Simulation summary

Within HSE06, a neutral In vacancy (6-fold site) in Au4In2Sb in P21/m (28-atom cell) is found to have a N(E) within ~0.4 eV of E_F of 0.330 states/eV per atom.

Within r²SCAN+SOC, a neutral tellurium vacancy (next to 1 Hf and 2 Ti) in a sheet of Hf2TiSe2Te4 (27 atoms per supercell) is found to have a N(E) within ~0.4 eV of E_F of 0.378 states/eV per atom.

Sn substituting for Al (next to 1 Al, 10 Fe and 3 Ga) in Fe7GaAl4 in P-3m1 (1 in 12) was studied in r2SCAN, where its N(E) within ~0.4 eV of E_F equals 0.516 states/eV per atom, its DOS spin polarization near E_F equals -43.62 %, its net spin magnetisation per cell equals 50.63 μ_B and its maximum atom-resolved spin moment equals 2.693 μ_B.

Ba2CaRuO6 in Fm-3m was studied in HSEsol (remark: not the ground state), where its N(E) within ~0.4 eV of E_F equals 0.297 states/eV per atom, its DOS spin polarization near E_F equals 99.93 % and its maximum atom-resolved spin moment equals 1.244 μ_B.

Within r²SCAN+rVV10, a neutral Se vacancy (site 3 of 7) in TaMo3Se7Te in Cm (24-atom cell) is found to have a N(E) within ~0.4 eV of E_F of 0.232 states/eV per atom.

Within r²SCAN+SOC, neutral carbon on the silicon site in Ge3SiC in C2/m, No. 12 (30 atoms per supercell) is found to have a N(E) within ~0.4 eV of E_F of 0.060 states/eV per atom.

A neutral scandium vacancy (site 1 of 3) in Sc7P3 in P6_3mc, No. 186 (40 atoms per supercell) was studied in PBEsol, where its N(E) within ~0.4 eV of E_F equals 1.025 states/eV per atom.

Within SOGGA, vanadium at the titanium position in Ti6Rh7Al16 in Fm-3m, No. 225 (substitution level 1/6) is found to have a N(E) within ~0.4 eV of E_F of 0.500 states/eV per atom.

Within PBEsol+SOC, a neutral vanadium vacancy in Zr2V3Al in R-3m, No. 166 (24 atoms per supercell) is found to have a N(E) within ~0.4 eV of E_F of 1.341 states/eV per atom.

Iodine at the selenium position in Rh2AgSe4 in I4_1/amd, No. 141 (substitution level 1/16) was studied in r²SCAN+SOC, where its N(E) within ~0.4 eV of E_F equals 0.434 states/eV per atom.

Manganese at the cobalt position (site 1 of 2) in MgCo in Fd-3m, No. 227 (substitution level 1/12) was studied in LDA, where its N(E) within ~0.4 eV of E_F equals 1.025 states/eV per atom, its DOS spin polarization near E_F equals 5.66 % and its maximum atom-resolved spin moment equals 1.985 μ_B.

Ca substituting for Mg (next to 8 Pt and 4 Zn) in Mg3Pt4Zn in C2/m (1 in 12) was studied in LDA, where its N(E) within ~0.4 eV of E_F equals 0.244 states/eV per atom.

Pd substituting for Co in MgCo2P2 in I4/mmm (1 in 10) was studied in PBEsol, where its N(E) within ~0.4 eV of E_F equals 0.572 states/eV per atom.

Bromine at the boron position in AlB2-type VB2 in P6/mmm, No. 191 (substitution level 1/16) was studied in SCAN, where its N(E) within ~0.4 eV of E_F equals 0.460 states/eV per atom.

Within PBEsol, neutral ruthenium on the arsenic site in ThCr2Si2-type BaRu2As2 (25 atoms per supercell) is found to have a N(E) within ~0.4 eV of E_F of 0.715 states/eV per atom.

Within PBEsol, Ti3Rh2NiGaAl2 in Amm2, No. 38 is found to have a N(E) within ~0.4 eV of E_F of 0.586 states/eV per atom.

Within r2SCAN, Mo substituting for Co in HfCoSi in Pnma (1 in 8) is found to have a N(E) within ~0.4 eV of E_F of 0.617 states/eV per atom.

ZrNbO4 in I4_1md, No. 109 was studied in MS1, where its N(E) within ~0.4 eV of E_F equals 0.479 states/eV per atom.

Zr2TiRuN4 in P2_1/m, No. 11 was studied in PBEsol, where its N(E) within ~0.4 eV of E_F equals 0.266 states/eV per atom.

A neutral Ga vacancy (5-fold site) in Sr3Zn8Ga3 in P-1 (28-atom cell) was studied in r2SCAN, where its N(E) within ~0.4 eV of E_F equals 0.376 states/eV per atom.

Neutral interstitial hydrogen in MgZr2In in I4/mmm, No. 139 (32 atoms per supercell) was studied in HSE06, where its N(E) within ~0.4 eV of E_F equals 0.682 states/eV per atom.

A neutral indium vacancy (site 1 of 2) in Au2In2BiSb in P-4m2, No. 115 (24 atoms per supercell) was studied in SCAN+rVV10, where its N(E) within ~0.4 eV of E_F equals 0.381 states/eV per atom.

Within r2SCAN, a neutral Pd vacancy (site 3 of 4) in BaPd8P2 in C2/m (33-atom cell) is found to have a N(E) within ~0.4 eV of E_F of 0.404 states/eV per atom.

A neutral lanthanum vacancy in La2AgBi in P4/mmm, No. 123 (32 atoms per supercell) was studied in r2SCAN, where its N(E) within ~0.4 eV of E_F equals 0.799 states/eV per atom.